Calculated properties

Task: estimate the r²SCAN+rVV10 result for B3 CaSe.
Answer: shear modulus 5.4 GPa and Young's modulus 15.3 GPa

Q: What does r²SCAN+rVV10 give for monoclinic ordered Cs1.875Na0.125TaI6 (No. 8)?
A: The shear modulus is 6 GPa and the Young's modulus is 15 GPa.

Q: What does r2SCAN give for orthorhombic Bi2Pd2Li (No. 71)?
A: The shear modulus is 20 GPa and the Young's modulus is 56 GPa.

Q: What does r2SCAN give for Na3AgIn2 (Fd-3m)?
A: The shear modulus is 13 GPa and the Young's modulus is 33 GPa.

Task: estimate the r²SCAN+rVV10 result for monoclinic Sb2AsSe2 (No. 12).
Answer: shear modulus 19 GPa and Young's modulus 49 GPa

Q: What does PBEsol give for monoclinic Zr2Y2N3 (No. 12)?
A: The shear modulus is 106 GPa and the Young's modulus is 261 GPa.

Task: estimate the r²SCAN+rVV10 result for orthorhombic SnTl2Li2Te4 (No. 72).
Answer: shear modulus 8 GPa and Young's modulus 22 GPa

Q: What does r²SCAN+rVV10 give for tetragonal AgHoTe2 (No. 113)?
A: The shear modulus is 24 GPa and the Young's modulus is 62 GPa.

Task: estimate the r²SCAN+rVV10 result for tetragonal ZrCu4Te4 (No. 121).
Answer: shear modulus 29 GPa and Young's modulus 76 GPa

Q: What does r2SCAN give for orthorhombic Au6Cu5 (No. 71)?
A: The shear modulus is 21 GPa and the Young's modulus is 61 GPa.

Q: What does r²SCAN+U give for monoclinic Mo2V2O11 (No. 15)?
A: The shear modulus is 7 GPa and the Young's modulus is 18 GPa.

Task: estimate the r2SCAN result for orthorhombic Ga3Ba2Ge (No. 69).
Answer: shear modulus 38 GPa and Young's modulus 88 GPa

Task: estimate the r2SCAN result for rhombohedral Rh3Ca2Sb (No. 166).
Answer: shear modulus 50 GPa and Young's modulus 131 GPa

Task: estimate the PBEsol result for cubic NbZrSrBaO6 (No. 216).
Answer: shear modulus 89 GPa and Young's modulus 229 GPa

Q: What does r²SCAN+D4 give for orthorhombic S8O (No. 29)?
A: The shear modulus is 7 GPa and the Young's modulus is 17 GPa.

Q: What does r²SCAN+rVV10 give for monoclinic Y2PbTe4 (No. 12)?
A: The shear modulus is 22 GPa and the Young's modulus is 52 GPa.

Task: estimate the r2SCAN result for triclinic AuCd15O8Te8 (No. 1).
Answer: shear modulus 13 GPa and Young's modulus 36 GPa

Task: estimate the r2SCAN result for Na2GeS3 (P21/c).
Answer: shear modulus 13 GPa and Young's modulus 32 GPa

Task: estimate the r²SCAN+rVV10 result for monoclinic Zr2Te3 (No. 12).
Answer: shear modulus 35 GPa and Young's modulus 86 GPa

Q: What does r2SCAN give for orthorhombic IrInO4 (No. 65)?
A: The shear modulus is 80 GPa and the Young's modulus is 214 GPa.

Q: What does r2SCAN give for hexagonal Pt5Lu3 (No. 189)?
A: The shear modulus is 38 GPa and the Young's modulus is 105 GPa.

Q: What does r2SCAN give for Sc2Zr3N4 (Immm)?
A: The shear modulus is 135 GPa and the Young's modulus is 332 GPa.

Q: What does r2SCAN give for orthorhombic MoBa3N4 (No. 61)?
A: The shear modulus is 22 GPa and the Young's modulus is 56 GPa.

Task: estimate the r2SCAN result for monoclinic FeYBa2O5 (No. 14).
Answer: shear modulus 42 GPa and Young's modulus 106 GPa